{"compound": "clean Ir(111)", "system": "surface Ir atom (bonded to 9 Ir, and to C of the adsorbate; 0.1 Å above the adsorbate-free surface's top heavy atom; one of 3 alike) beside intact adsorbed Pt(MeCp)Me3, adsorption density 0.98 nm⁻²", "method": "r2SCAN ΔSCF on r2SCAN+rVV10 geometries", "remark": "its lab check passed, but had no case like this", "core-level Ir 4f7/2 binding energy (from the Fermi level, calibrated to one measured line) [eV]": 60.49, "core-level Ir 4f7/2 binding-energy shift (relative to the substrate's own line) [eV]": -0.32, "initial-state part of the Ir 4f7/2 shift (relative to the substrate's own line) [eV]": -0.43, "final-state (screening) part of the Ir 4f7/2 shift (relative to the substrate's own line) [eV]": 0.11}